- CdHgZn₂Se₄ (Pm, No. 6): GAM (remark: doubtful: the gap is so narrow that the bands may be inverted) electron band mass 0.03 mₑ
- KLi2Sb (Pmmn): TASK electron band mass 0.60 mₑ